First-principles data

crystal	system	functional	remark	result
clean anatase TiO2(101) surface	Cl atom (bonded to 2 Ti of the surface) of the adsorbed product of the step MoO2Cl* → MoO2* + Cl* (earlier: MoO2Cl2 dissociates at its bond to Cl), surface concentration Γ = 0.86 nm⁻²	PBEsol ΔSCF on r2SCAN+rVV10 geometries	its lab check passed, but had no case like this; the product may have lower forms	core-level Cl 2p3/2 binding energy (from the vacuum level of the adsorbate-free surface, calibrated to one measured line) 203.91 eV
B33 AlZr	(100)-oriented single crystal, current direction [001], completely diffuse boundary scattering at the surfaces	r2SCAN + a Boltzmann size-effect model	not checked against measurements; its bulk resistivity comes from a calculation that missed its lab check	thin-film resistivity at 295 K (5 nm thick) 58.6 μΩ cm; thin-film resistivity at 295 K (10 nm thick) 50.5 μΩ cm; thin-film resistivity at 295 K (20 nm thick) 46.2 μΩ cm
adsorbed layer of CH3O on Al-terminated Al3Ta(110)	A = 1.4 nm²	optB88-vdW//rev-vdW-DF2	not checked against measurements; the surface itself rearranges; may be far too high, as forms that rebuild the surface were set aside	mean formation energy per adsorbate (11.5 per nm², against CH4(g), H2O(g) and H2(g)) -0.17 eV; mean formation energy per adsorbate (12.9 per nm², against CH4(g), H2O(g) and H2(g)) -0.02 eV
F_O substitutional defect in the Pt(111)/m-HfO2(010)/Pt(111) heterostructure	interface 1, m-HfO2 side, 9.7 Å from the electrode's surface plane, site bonded to 3 Hf, 9.4×10¹³ /cm²	HSE	one site in one model; run without spin	charge state at the electrode's Fermi level 1 e; number of Bader electrons that the electrode gains from the defect 0.40; length of the F atom's shortest bond, to Hf 2.16 Å; Bader charge of the F atom -0.82 e
BuOH adsorbed on amorphous SiO2 with 4.1 Si-CH3 per nm²	intact molecule, surface coverage 0.69 nm^-2	r2SCAN+rVV10	not checked against measurements; one small patch, and a learned potential made the glass	adsorption energy (negative if bound) -0.60 eV
H-terminated Si(001)-(2×1) under −1.5% in-plane strain	reaction H* + H* → H2(g) (recombinative desorption) at neighbouring atoms of two dimers in one row (Si-H and Si-H), surface supercell of 2.29 nm²	r2SCAN+rVV10	-	H-H distance at the transition state (a bond that the reaction forms) 0.79 Å; Si-H distance at the transition state (a bond that the reaction breaks, shorter of two) 2.31 Å; Si-H distance at the transition state (a bond that the reaction breaks, longer of two) 2.31 Å; lower bound on the transition state's imaginary frequency 299 cm-1
the gas-phase reaction NbEt5 + NH3 → NbEt4(NH2) + C2H6	-	ωB97M-V//PBE0-D3(BJ)	not checked against measurements; the barrier from the reactants' complex may be much higher	activation enthalpy at 298 K (one step, from separated reactants) 53.1 kJ/mol; Gibbs energy of activation at 298 K and 1 bar (one step, from separated reactants) 100 kJ/mol; Gibbs energy of activation at 500 K and 1 bar (one step, from separated reactants) 132 kJ/mol; Gibbs energy of activation at 700 K and 1 bar (one step, from separated reactants) 163 kJ/mol
one Ni atom on free-standing monolayer 1H-MoS2 with one Mo vacancy	-	RPBE on r2SCAN+rVV10 geometries	not checked against measurements; leaving the opening costs more	barrier to pass through the sheet from where it lands 0.12 eV
gas-phase reaction e + LuOCl → LuO + Cl⁺ + 2e	-	ωB97M-V//ωB97X-D3(BJ)	not checked against measurements	thermochemical threshold energy at 0 K 17.54 eV
Cu interstitial in a-Ta50Si20N30	geometry-optimized from the largest cavities, site average	r²SCAN	a learned potential made the glass	Bader charge of Cu (at the easiest hop's saddle) -0.49 e; Bader volume of Cu (at the easiest hop's saddle) 14.1 Å³; magnetic moment of Cu (at the easiest hop's saddle) 0.0 μB; distance from Cu to its nearest atom (at the easiest hop's saddle) 2.27 Å
gas-phase reaction AlMe3(NCMe) → AlMe3 + MeCN	NCMe: acetonitrile	PBE0-D3(BJ)	this method missed its lab check	bond dissociation enthalpy at 298 K 72.0 kJ/mol; reaction entropy at 298 K and 1 bar 148 J/(mol K)
hydrogen-passivated Si0.5Ge0.5(100)-2×1 surface (one H on each dimer atom)	O atom (in C7H7O; bonded to C, and to Si of the surface) of reacted benzaldehyde (turned into C7H7O (with H from the slab, on Si)), surface concentration Γ = 0.82 nm⁻²	PBEsol ΔSCF on r2SCAN+rVV10 geometries	not checked against measurements; one random arrangement of the alloy; other products may be lower	core-level O 1s binding-energy shift (relative to O bonded to C in gaseous benzaldehyde) -1.02 eV